DFT results

methylated amorphous SiO2 with 2.8 Si-CH3/nm² and 1.4 OH/nm² (model of SiOCH), reaction O-[C6H15Si]* + Ru(EtCp)2 → O-Ru(EtCp)* + [C6H15Si]EtCp (Ru(EtCp)2 = bis(ethylcyclopentadienyl)ruthenium) at a full inhibitor layer of butyl(dimethylamino)dimethylsilane (bound by SiMe2(nBu)(NMe2) + H* → SiC6H15* + C2H7N; 0.7 per nm²), 10 Pa gas pressure, 1.45 nm² cell
functional: transition-state theory on r²SCAN+rVV10
remark: not checked against measurements; a higher saddle may lie on the way; from a constrained structure, not a true saddle; one patch of a glass that a learned potential made; the slab may have a lower form; with estimated vibrations
log10(A / s⁻¹) for the reaction from the adsorbed state at 250 °C: 13.2
log k (base 10, k in s⁻¹) for the surface reaction from the adsorbed state at 250 °C: -22.4